First-principles data

- Ti2CrIr (space group Fm-3m), Ag incorporated on the Ir sublattice (Ag_{Ir}), 1 in 8: DFT-r2SCAN density of states within about 0.4 eV of the Fermi level 0.696 states/eV per atom, spin polarisation near the Fermi level -61.60 %, net spin moment of the cell 5.019 μB, largest spin moment on one atom 1.522 μB
- PtAu3 (space group P4/mmm), (110) face, 8.1 Å film: DFT-PBEsol surface energy 1.42 J/m2
- Ag4Bi3SbO4S4 (space group I4mm): HSE06+D3 (remark: doubtful: the cell and its end members may not have kept one structure) energy of mixing from AgBiOS and AgSbOS in the P4/nmm structure -8.187 meV/atom
- Cu2MoSe4 (space group P-42m), sheet, 1 layer: LAK electron affinity 4.27 eV